Calculated properties

DFT (r2SCAN) run on Ni2Co2SeS7 [P1] finished: theoretical electronic band gap = 0.00 eV
DFT (r2SCAN) run on BaZr3O4N2 [C2/m] finished: theoretical electronic band gap = 2.89 eV